Crystal & Space group & Functional & Result \\
\hline
Ni4GeP & Pnma & r²SCAN & ρλ along the worst axis 24.1 ×10⁻¹⁶ Ω m² \\
CsK2Cd2Cl7 & I4/mmm & r²SCAN+rVV10 & chlorine 3p occupation number per atom 5.7; centre of gravity of the occupied Cl 3p states with respect to the top of the valence band -1.16 eV \\